Calculated properties

bismuth scandium aluminum oxide (Bi₂ScAlO₆) in P4/mmm, under an applied pressure of 8 GPa by DFT (r2SCAN) => calculated Eg^dir 1.545 eV
LuHgAlC2 in P-4m2 by PET-OMAD-S (machine-learned potential) => average volume per atom 16.0 Å³ per atom
GaB₃P₄ in P-43m, chemically ordered, P-42m by DFT-PBEsol => lattice parameter a 4.762 Å, volumetric mass density 3.476 g/cm³, mean NN distance 2.041 Å
SnCO₄ in I-4, biaxially strained by +2.4% in the (001) plane by DFT-PBE => lattice strain perpendicular to the (001) planes -3.764 %
silver zinc silicide (Ag₆ZnSi) in Pmm2, biaxially strained by +2.25% in the (001) plane by PET-OMat-S (machine-learned potential) => average volume per atom 17.4 Å³ per atom
Ge₃Si₇ in I-4m2 by PET-OMat-S (machine-learned potential) => elastic constant C44 66.01 GPa, ν (Hill average) 0.210, theoretical Vickers hardness (Hv, empirical model) 8.405 GPa, longitudinal wave speed cL in a polycrystal 6.852 km s⁻¹, polycrystalline shear wave velocity 4.152 km s⁻¹, Debye temperature (elastic) 492.7 K
intermetallic AgCuIn₄ in I422, [001] axis strained uniaxially by +3% by DFT (r2SCAN) (remark: without LO-TO splitting) => highest Γ-point phonon frequency 165 cm^-1
Zr₂TiGeO₈ in Cm, under an applied pressure of 20 GPa by DFT (LDA) => calculated Eg^dir 3.614 eV
InGaSe2 in P-6m2 by DFT (LDA) (remark: without LO-TO splitting) => highest Γ-point phonon frequency 298 cm^-1
cobalt tantalum silicide (Co₃Ta₂Si₄) in P-3m1 by MACE-MPA-0 (machine-learned potential) => ΔEf -0.29 eV/atom
TiReS₂Se₂ in P-6m2, biaxially strained by -0.75% in the (0001) plane by LAK => density of states within about 0.2 eV of the Fermi energy 0.451 states/eV per atom, spin polarization near the Fermi level 96.40 %
lutetium tantalum niobium oxide (Lu₂TaNbO₈) in Immm by DFT-PBEsol => ΔEf -3.17 eV/atom
thallium gallium oxide (TlGaO₂) in P4mm by DFT (LDA) (remark: doubtful) => hole effective mass mh* harmonically averaged over directions 1.149 m_e
cobalt iron vanadium oxide (CoFe₂VO₆) in P-1 by PBE+U => net spin moment 0.00 μB per atom
magnesium molybdenum nitride (Mg₄MoN₄) in P-43m by PET-OMat-S (machine-learned potential) => arithmetic mean of the Voigt and Reuss shear moduli 78.32 GPa, Young's modulus (Voigt–Reuss–Hill average) 195.5 GPa, elastic constant C11 243.5 GPa, elastic constant C12 72.39 GPa, elastic constant C44 73.83 GPa, ν (Hill average) 0.248
hafnium zirconium carbide (HfZr₃C₄) in Pm-3m, biaxially strained by +2.4% in the (110) plane by DFT-PBE => density of states within about 0.2 eV of the Fermi energy 0.144 states/eV per atom